| Crystal | Symmetry | Method | Result |
|---|---|---|---|
| InSnTe3 | C2/m | r2SCAN+rVV10 | nearest neighbours (In–Te) 2.89 Å; nearest neighbours (Sn–Te) 2.95 Å |
| PtSSb | P213 | r²SCAN | nearest neighbours (Sb–S) 2.52 Å; nearest neighbours (Pt–S) 2.58 Å |
| BaPdSn3 | I4mm | r²SCAN | nearest neighbours (Pd–Sn) 2.67 Å; nearest neighbours (Ba–Sn) 3.63 Å |
| orthorhombic MoO3 | - | r2SCAN+rVV10 | nearest neighbours (Mo–O) 1.67 Å |
| Cl6PaRb | R-3m | r2SCAN+rVV10 | nearest neighbours (Pa–Cl) 2.55 Å; nearest neighbours (Rb–Cl) 3.56 Å |
| CdSe4Zn3 | P-43m | r²SCAN | nearest neighbours (Zn–Se) 2.47 Å; nearest neighbours (Cd–Se) 2.62 Å |
| zincblende AsB | - | r²SCAN | nearest neighbours (B–As) 2.07 Å |
| melilite-type Ba2CoGe2O7 | - | r2SCAN+U | nearest neighbours (Ge–O) 1.72 Å; nearest neighbours (Co–O) 1.98 Å; nearest neighbours (Ba–O) 2.68 Å |
| H-type La2O7Si2 | - | r²SCAN | nearest neighbours (Si–O) 1.60 Å; nearest neighbours (La–O) 2.40 Å |
| Ba6PPd | C2/m | r2SCAN+rVV10 | nearest neighbours (Ba–P) 3.15 Å; nearest neighbours (Ba–Pd) 3.16 Å |
| NPdSr6 | C2/m | r2SCAN+rVV10 | nearest neighbours (Sr–N) 2.63 Å; nearest neighbours (Sr–Pd) 2.98 Å |
| HfO8Zr3 | I-42m | r²SCAN | nearest neighbours (Hf–O) 2.06 Å; nearest neighbours (Zr–O) 2.07 Å |
| I2PuS2 | C2/m | r2SCAN+rVV10 | nearest neighbours (S–S) 2.04 Å; nearest neighbours (Pu–S) 2.75 Å; nearest neighbours (Pu–I) 3.09 Å |
| CuIrSr6 | C2/m | r2SCAN+rVV10 | nearest neighbours (Sr–Ir) 2.91 Å; nearest neighbours (Sr–Cu) 3.07 Å |
| MnCrSe4 | C2/m | r2SCAN+rVV10 | nearest neighbours (Mn–Se) 2.48 Å; nearest neighbours (Cr–Se) 2.49 Å |
| Ti2Ni9Rh | P4/mmm | r²SCAN | nearest neighbours (Ni–Ni) 2.52 Å; nearest neighbours (Ni–Rh) 2.52 Å; nearest neighbours (Ti–Ni) 2.52 Å |
| RhTaTe2 | P21/c | r2SCAN+rVV10 | nearest neighbours (Rh–Rh) 2.61 Å; nearest neighbours (Rh–Te) 2.61 Å; nearest neighbours (Rh–Ta) 2.68 Å |
| B2Yb | P6/mmm | r²SCAN | nearest neighbours (B–B) 1.87 Å; nearest neighbours (Yb–B) 2.67 Å |
| BiCuP2Se6 | P-31c | r2SCAN+rVV10 | nearest neighbours (P–Se) 2.20 Å; nearest neighbours (Cu–Se) 2.67 Å; nearest neighbours (Bi–Se) 2.96 Å |
| STi2 | Pnnm | r²SCAN | nearest neighbours (Ti–S) 2.43 Å |
| CdCu2O4 | I41/a | r²SCAN | nearest neighbours (Cu–O) 1.83 Å; nearest neighbours (Cd–O) 2.39 Å |
| B2Ru3Yb | P6/mmm | r²SCAN | nearest neighbours (Ru–B) 2.17 Å; nearest neighbours (Yb–Yb) 2.98 Å |
| Cl3MoN | P-1 | r2SCAN+rVV10 | nearest neighbours (Mo–N) 1.67 Å; nearest neighbours (Mo–Cl) 2.26 Å |
| cementite-type CCo3 | - | r²SCAN | nearest neighbours (Co–C) 1.92 Å |
| BiMnO5V | P-1 | r2SCAN+U | nearest neighbours (V–O) 1.68 Å; nearest neighbours (Bi–O) 2.11 Å; nearest neighbours (Mn–O) 2.11 Å |
| O7P2Zr | Pa-3 | r²SCAN | nearest neighbours (P–O) 1.51 Å; nearest neighbours (Zr–O) 2.07 Å |
| Fe3IrP4U2 | P-4m2 | r²SCAN | nearest neighbours (Fe–P) 2.19 Å; nearest neighbours (Ir–P) 2.37 Å; nearest neighbours (U–P) 2.91 Å |
| GdO2 | C2/m | r²SCAN | nearest neighbours (O–O) 1.48 Å; nearest neighbours (Gd–O) 2.28 Å |
| double perovskite CoIrLa2O6 | - | r²SCAN | nearest neighbours (Co–O) 2.01 Å; nearest neighbours (Ir–O) 2.01 Å; nearest neighbours (La–O) 2.42 Å |
| CuLa3Se7Sn | P63 | r2SCAN+rVV10 | nearest neighbours (Cu–Se) 2.37 Å; nearest neighbours (Sn–Se) 2.49 Å; nearest neighbours (La–Se) 2.96 Å |
| AgCu2O10S2 | C2/m | r²SCAN | nearest neighbours (S–O) 1.44 Å; nearest neighbours (Cu–O) 1.77 Å; nearest neighbours (Ag–O) 2.55 Å |
| CrN | Cmcm | r²SCAN | nearest neighbours (Cr–N) 2.06 Å |